optB88-vdW//rev-vdW-DF2 run on MoHCp(CO)3 adsorbed on Mo(110) precovered with 9.1 NH per nm², 1.75 nm² cell (remark: the same calculation in rev-vdW-DF2 missed its lab check on clean surfaces; an adsorbed state may be short-lived; it may split as it lands; the layer has a lower arrangement that the search missed) finished: binding energy to the surface (negative if bound) = -3.96 eV, weakening of adsorption relative to the clean surface (positive if weaker) = 1.28 eV